Compound & Symmetry & Case & Theory & Remark & Result \\
\hline
Cd2SeTe & No. 31 & - & PET-OMAD-S (machine-learned potential) & - & ΔE_f -0.5 eV/atom \\
Ga2Ag4La & No. 139 & - & DFT-r2SCAN & - & theoretical E_g 0.0 eV \\
AlSiTe3 & No. 12 & under biaxial strain of +0.5% in the (001) plane & GW (G₀W₀@HSE06) & - & theoretical E_g 1.9 eV \\
Ni2CaB2 & No. 15 & - & DFT-PBEsol & - & incompressibility 144 GPa \\
CuAgF6 & No. 149 & under +2.4% shear between [11-20] and [1-100] & DFT-r2SCAN & - & largest atomic spin magnetic moment 1.058 μ_B; ΔE vs. the undeformed cell 0.611 meV per atom; stress in shear 0.683 GPa \\
RhCuTe4 & P2/m & - & rev-vdW-DF2 & - & N(E) within ~0.2 eV of E_F 0.310 states/eV per atom \\
CaPdAg4 & F-43m & - & SCAN & doubtful: it includes the strain energy of another functional's geometry & ΔE_f -0.2 eV/atom \\
NbAgKRbO4 & No. 82 & - & DFT-PBEsol & doubtful: the cell and its end members may not have kept one structure & ΔE_mix vs. I-4 K2AgNbO4 and I-4 Rb2AgNbO4 12.78 meV per atom \\
HfSc2P2 & No. 71 & - & MACE-MPA-0 (machine-learned potential) & - & ΔE_f -1.1 eV/atom \\
Nb3SeS5 & No. 146 & - & DFT-r2SCAN & - & N(E) within ~0.2 eV of E_F 0.603 states/eV per atom \\
Zn2K2PAs & No. 187 & - & PET-OMat-S (machine-learned potential) & - & cell volume per atom 26 Å^3/atom \\
CuMo & No. 11 & - & DFT-r2SCAN & - & ΔE_f 0.2 eV/atom \\
VPd2Pt & P4/mmm & -2.4% biaxial strain in the (100) plane, other dimensions held & HISS & - & magnetization M 0.4 Bohr magnetons per atom \\
Al2SrTe4 & No. 97 & - & DFT-HSE06 & - & theoretical E_g 2.2 eV \\
ZnGePAs & No. 160 & - & DFT-HSE06 & - & incompressibility 68 GPa \\
BeMn4Se2Te3 & Cm & on the lattice of BeCd4Se2Te3 & DFT-HSE06 & - & theoretical E_g 1.6 eV \\
SiGe3 & No. 160 & +3% (0001) biaxial strain, out-of-plane dimension fixed & r2SCAN+rVV10 & - & ΔE vs. the undeformed cell 23.69 meV per atom; mean in-plane stress (negative in compression) 5.383 GPa \\
TaNb2TiC4 & No. 25 & - & DFT-PBEsol & - & lowest zone-center optical phonon frequency (negative if imaginary) 129.8 1/cm; e-ph coupling constant 0.642; electronic mean free path ℓ at 300 K 4.918 nm \\
VAlO4 & No. 216 & - & DFT-r2SCAN & - & cell volume per atom 21 Å^3/atom \\
Al2Co2SiGe & No. 74 & - & DFT-r2SCAN & - & average nearest-neighbor distance around Si (CN = 10) 2.574 Å \\
CdMgK2As2 & No. 115 & - & mBJ & - & theoretical minimum vertical band gap 1.707 eV \\
GaCuPd4P & No. 123 & - & DFT-HSE06 & - & cell volume per atom 14 Å^3/atom \\
SnSi3 & No. 187 & in the GeSi3 lattice & HLE17 & - & N(E) within ~0.2 eV of E_F 0.090 states/eV per atom \\
V2ZrTiSi2 & No. 107 & - & N12 & - & cell volume per atom 15 Å^3/atom \\